Simulation summary

When FePt4 (space group I4/m) is calculated with SevenNet-l3i5 (machine-learned potential), the lowest optical phonon at the zone centre (negative if imaginary) is 58.09 cm⁻¹. We ran DFT-r2SCAN on trigonal In₂GaAs₂Sb (space group P-3m1) and found that its lowest optical phonon at the zone centre (negative if imaginary) is 48.75 cm⁻¹. When ScPtAgZn (space group F-43m) is calculated with DFT-PBEsol, the lowest optical phonon at the zone centre (negative if imaginary) is 88.79 cm⁻¹. When Ba2AuN (space group R-3m) is calculated with DFT-PBEsol, the lowest optical phonon at the zone centre (negative if imaginary) is 54.05 cm⁻¹. We ran DFT-PBEsol on trigonal CsMnBiCl₆ (space group P312) and found that its lowest optical phonon at the zone centre (negative if imaginary) is 30.12 cm⁻¹. When Cd4ZnSSe4 (space group R3m) is calculated with DFT-PBEsol, the lowest optical phonon at the zone centre (negative if imaginary) is 25.01 cm⁻¹. When tetragonal RhPt₅ (space group P4/mmm) is calculated with DFT-PBEsol, the lowest optical phonon at the zone centre (negative if imaginary) is 53.66 cm⁻¹. We ran PET-OMAD-S (machine-learned potential) on tetragonal Zr₄AlAs (space group P4/mcc) and found that its lowest optical phonon at the zone centre (negative if imaginary) is 92.55 cm⁻¹. When orthorhombic Ag₂CuZn₃ (space group Cmmm) is calculated with PET-OMat-S (machine-learned potential), the lowest optical phonon at the zone centre (negative if imaginary) is 32.31 cm⁻¹. We ran PET-OMat-S (machine-learned potential) on tetragonal TiV₅Mn₄ (space group P4/mmm) and found that its lowest optical phonon at the zone centre (negative if imaginary) is 76.34 cm⁻¹. We ran PET-OMAD-S (machine-learned potential) on monoclinic Ba₂AgCu (space group P2₁/m) and found that its lowest optical phonon at the zone centre (negative if imaginary) is 48.26 cm⁻¹. When tetragonal CaRuCuSi₂ (space group I-4m2) is calculated with DFT-PBEsol, the lowest optical phonon at the zone centre (negative if imaginary) is 160.5 cm⁻¹. When tetragonal Ti₆MoCu (space group I4/mmm) is calculated with MACE-MPA-0 (machine-learned potential), the lowest optical phonon at the zone centre (negative if imaginary) is 121.4 cm⁻¹. We ran DFT-PBEsol on tetragonal TiNiAg (space group I4mm) and found that its lowest optical phonon at the zone centre (negative if imaginary) is 164.4 cm⁻¹. When tetragonal ScZr₄In₅ (space group P4/mmm) is calculated with DFT-PBEsol, the lowest optical phonon at the zone centre (negative if imaginary) is 45.78 cm⁻¹. When hexagonal Pd₃In (space group P6₃/mmc) is calculated with DFT-PBEsol, the lowest optical phonon at the zone centre (negative if imaginary) is 45.17 cm⁻¹. When tetragonal W₈Mo (space group I4/mmm) is calculated with EAM (force field), the lowest optical phonon at the zone centre (negative if imaginary) is 115.3 cm⁻¹. When monoclinic FeBi₂HfO₆ (space group P2₁/c) is calculated with PET-OMat-S (machine-learned potential), the lowest optical phonon at the zone centre (negative if imaginary) is 32.12 cm⁻¹. When Bi3AsSe2 (space group C2/c) is calculated with DFT-PBEsol, the lowest optical phonon at the zone centre (negative if imaginary) is 30.20 cm⁻¹. When rhombohedral Ba₂AuSi (space group R3m) is calculated with PET-MAD-S 1.6 (machine-learned potential), the lowest optical phonon at the zone centre (negative if imaginary) is 62.29 cm⁻¹. When Y4AuAl3 (space group P4/mmm) is calculated with DFT-PBEsol, the lowest optical phonon at the zone centre (negative if imaginary) is 55.25 cm⁻¹. We ran DFT-PBEsol on tetragonal Au₈Sb (space group I4/mmm) and found that its lowest optical phonon at the zone centre (negative if imaginary) is 44.01 cm⁻¹. We ran DFT-PBEsol on NaBa2RuO6 (space group Fm-3m) and found that its lowest optical phonon at the zone centre (negative if imaginary) is -59.58 cm⁻¹. We ran PET-OMat-S (machine-learned potential) on tetragonal Cr₃Al₄ (space group I4/mmm) and found that its lowest optical phonon at the zone centre (negative if imaginary) is 145.7 cm⁻¹. When tetragonal CaLa₂Zn (space group P4mm) is calculated with DFT-PBEsol, the lowest optical phonon at the zone centre (negative if imaginary) is 62.40 cm⁻¹. When LaFeIrSi2 (space group I-4m2) is calculated with PET-OMat-S (machine-learned potential), the lowest optical phonon at the zone centre (negative if imaginary) is 121.7 cm⁻¹. When BaMgSnAs2 (space group Cmc21) is calculated with PET-OMat-S (machine-learned potential), the lowest optical phonon at the zone centre (negative if imaginary) is 47.13 cm⁻¹. We ran DFT-PBEsol on rhombohedral Ba₂NiZn (space group R3m) and found that its lowest optical phonon at the zone centre (negative if imaginary) is 41.01 cm⁻¹. We ran PET-OMAD-S (machine-learned potential) on orthorhombic Pb₂CdS₃ (space group Cmcm) and found that its lowest optical phonon at the zone centre (negative if imaginary) is -49.20 cm⁻¹. We ran MACE-MPA-0 (machine-learned potential) on trigonal BaGeOsO₆ (space group P312) and found that its lowest optical phonon at the zone centre (negative if imaginary) is 74.56 cm⁻¹. We ran DFT-PBEsol on Pt8Sn (space group I4/mmm) and found that its lowest optical phonon at the zone centre (negative if imaginary) is 84.81 cm⁻¹. When orthorhombic Nb₈Pd (space group Fmmm) is calculated with PET-OMAD-S (machine-learned potential), the lowest optical phonon at the zone centre (negative if imaginary) is 100.3 cm⁻¹.